{"formula": "Al2CoNi", "sg": "Cmmm", "xc": "MEAM (force field)", "remark": "doubtful: it relaxed to a cell whose proportions differ from the given one's by over 8%", "lowest optical-branch frequency at the BZ center (negative for an imaginary mode) [cm^-1]": 127.1}
{"formula": "ordered Si0.5Ge0.5", "sg": "Pmma", "case": "(100) in-plane biaxial strain of -2%", "xc": "PET-OMAD-S (machine-learned potential)", "lowest optical-branch frequency at the BZ center (negative for an imaginary mode) [cm^-1]": 86.97}
{"formula": "ClHNa2", "sg": "R-3m", "case": "(10-10) in-plane biaxial strain of +0.5%", "xc": "PET-OMat-S+D3(BJ) (machine-learned potential)", "lowest optical-branch frequency at the BZ center (negative for an imaginary mode) [cm^-1]": 134.9}
{"formula": "ordered Ge0.5Si0.5O2", "sg": "Cmmm", "case": "(001) in-plane biaxial strain of -0.8%", "xc": "SevenNet-l3i5 (machine-learned potential)", "lowest optical-branch frequency at the BZ center (negative for an imaginary mode) [cm^-1]": 186.3}
{"formula": "boron thiophosphate (BPS4)", "sg": "I222", "case": "under biaxial strain of +3.6% in the (001) plane, other dimensions fixed", "xc": "PBEsol+D3", "lowest optical-branch frequency at the BZ center (negative for an imaginary mode) [cm^-1]": 80.84}
{"formula": "CuIrNi", "sg": "P3m1", "xc": "PET-OMat-S (machine-learned potential)", "lowest optical-branch frequency at the BZ center (negative for an imaginary mode) [cm^-1]": 98.67}
{"formula": "ReSSe", "sg": "P63mc", "xc": "optB88-vdW", "lowest optical-branch frequency at the BZ center (negative for an imaginary mode) [cm^-1]": 25.63}
{"formula": "HfPtSi", "sg": "Pnma", "case": "(001) in-plane biaxial strain of +1.5%", "xc": "GGA-PBEsol", "lowest optical-branch frequency at the BZ center (negative for an imaginary mode) [cm^-1]": 70.71}
{"formula": "CuMgO2", "sg": "Cm", "xc": "SevenNet-l3i5 (machine-learned potential)", "lowest optical-branch frequency at the BZ center (negative for an imaginary mode) [cm^-1]": 68.41}
{"formula": "Ba2O6SbTa", "sg": "R-3", "xc": "MACE-MPA-0 (machine-learned potential)", "lowest optical-branch frequency at the BZ center (negative for an imaginary mode) [cm^-1]": -90.17}
{"formula": "ordered Sn0.125Ge0.875", "sg": "Pmm2", "xc": "r²SCAN", "lowest optical-branch frequency at the BZ center (negative for an imaginary mode) [cm^-1]": 61.82}
{"formula": "L12 TaIr3", "sg": "Pm-3m", "case": "+0.75% biaxial strain in the (001) plane", "xc": "GGA-PBEsol", "lowest optical-branch frequency at the BZ center (negative for an imaginary mode) [cm^-1]": 123.9}
{"formula": "CN2Nb3", "sg": "Amm2", "xc": "PET-OMat-S (machine-learned potential)", "lowest optical-branch frequency at the BZ center (negative for an imaginary mode) [cm^-1]": 192.1}
{"formula": "ordered Mg0.25Zn0.75O", "sg": "Pmm2", "case": "under biaxial strain of +1.5% in the (001) plane, other dimensions fixed", "xc": "GGA-PBE", "lowest optical-branch frequency at the BZ center (negative for an imaginary mode) [cm^-1]": 102.9}
{"formula": "ordered K0.5Na0.5PO3", "sg": "R3", "xc": "SevenNet-0 (machine-learned potential)", "lowest optical-branch frequency at the BZ center (negative for an imaginary mode) [cm^-1]": 158.1}
{"formula": "AsIn3P2", "sg": "Imm2", "xc": "GGA-PBEsol", "lowest optical-branch frequency at the BZ center (negative for an imaginary mode) [cm^-1]": 56.07}
{"formula": "CaF2-type Ga2Pt", "xc": "GGA-PBEsol", "lowest optical-branch frequency at the BZ center (negative for an imaginary mode) [cm^-1]": 166.3}
{"formula": "rock-salt scandium mononitride", "case": "+1.5% shear deformation between [001] and [110]", "xc": "GGA-PBE", "lowest optical-branch frequency at the BZ center (negative for an imaginary mode) [cm^-1]": 280.9}
{"formula": "Ga2AlP3", "sg": "I-4m2", "case": "-0.75% biaxial strain in the (001) plane", "xc": "MACE-MPA-0 (machine-learned potential)", "lowest optical-branch frequency at the BZ center (negative for an imaginary mode) [cm^-1]": 90.40}
{"formula": "Al5N2P3", "sg": "R3m", "xc": "MACE-MPA-0 (machine-learned potential)", "lowest optical-branch frequency at the BZ center (negative for an imaginary mode) [cm^-1]": 70.21}
{"formula": "F3LiNa2", "sg": "P-3m1", "case": "(0001) in-plane biaxial strain of +2%", "xc": "GGA-PBE", "remark": "doubtful", "lowest optical-branch frequency at the BZ center (negative for an imaginary mode) [cm^-1]": 70.68}
{"formula": "Si2Sn", "sg": "I-4m2", "case": "(110) in-plane biaxial strain of -1.6%", "xc": "DFT-LDA", "lowest optical-branch frequency at the BZ center (negative for an imaginary mode) [cm^-1]": 66.23}
{"formula": "tetragonal SrTiO3", "sg": "I4/mcm", "case": "-3.6% biaxial strain in the (001) plane", "xc": "GGA-PBE", "lowest optical-branch frequency at the BZ center (negative for an imaginary mode) [cm^-1]": -223.2, "direction-averaged optical dielectric constant": 6.300, "long-wavelength refractive index n∞ averaged over polarisation directions": 2.510, "refractive index difference ne − no": -0.047, "lab value": "unstrained SrTiO3 (Pm-3m): electronic permittivity = 6.1 (from refractive index squared); unstrained SrTiO3 (cubic, Pm-3m): refractive index = 2.409 (at 589 nm, synthetic); unstrained SrTiO3 (phase not stated): size of the birefringence = 0.001 (single crystal, 99% 18O-substituted, ferroelectric, approximate low-temperature maximum, zero field, rotating analyzer)"}
{"formula": "alpha2-GaTi3", "case": "(0001) in-plane biaxial strain of +1.5%", "xc": "GGA-PBEsol", "lowest optical-branch frequency at the BZ center (negative for an imaginary mode) [cm^-1]": 130.2}
{"formula": "NiAs-type PtSb", "sg": "P63/mmc", "case": "+1% biaxial strain in the (11-20) plane", "xc": "GGA-PBE", "lowest optical-branch frequency at the BZ center (negative for an imaginary mode) [cm^-1]": 47.07}
{"formula": "indium(III) nitride (InN)", "case": "-1% axial strain in the [0001] direction", "xc": "AM05", "lowest optical-branch frequency at the BZ center (negative for an imaginary mode) [cm^-1]": 85.49}
{"formula": "hexagonal cesium magnesium trichloride", "sg": "P63/mmc", "case": "(0001) in-plane biaxial strain of -0.5%", "xc": "GGA-PBE", "lowest optical-branch frequency at the BZ center (negative for an imaginary mode) [cm^-1]": 30.45, "direction-averaged optical dielectric constant": 2.641, "long-wavelength refractive index n∞ averaged over polarisation directions": 1.625, "refractive index difference ne − no": 0.016}
{"formula": "hcp magnesium metal", "sg": "P63/mmc", "case": "at p = 8 GPa", "xc": "MEAM (force field)", "lowest optical-branch frequency at the BZ center (negative for an imaginary mode) [cm^-1]": 158.3}
{"formula": "tetragonal tungsten silicide", "sg": "I4/mmm", "xc": "DFT-LDA", "lowest optical-branch frequency at the BZ center (negative for an imaginary mode) [cm^-1]": 263.0}
{"formula": "ordered LiGaS0.5Se1.5", "sg": "P3m1", "xc": "PBE+D3(BJ)", "lowest optical-branch frequency at the BZ center (negative for an imaginary mode) [cm^-1]": -119.4}
{"formula": "HfSSe", "sg": "P3m1", "case": "+2% uniaxial deformation along [11-20], cell otherwise fixed", "xc": "PET-OMAD-S+D3(BJ) (machine-learned potential)", "lowest optical-branch frequency at the BZ center (negative for an imaginary mode) [cm^-1]": 110.7}
{"formula": "β-cobalt monoaluminide", "case": "+1% axial strain in the [111] direction", "xc": "EAM (force field)", "lowest optical-branch frequency at the BZ center (negative for an imaginary mode) [cm^-1]": 352.6}